Calculated properties

formula  symmetry  system  theory  calculated Eg [eV]
rhombohedral ordered InSe₀.₅S₀.₅  #160  -  LDA  0.4
rhombohedral ordered Sc₀.₇₅Al₀.₂₅N  #166  ε_biax = +0.75% in the (101̄0) plane  PBEsol  0.2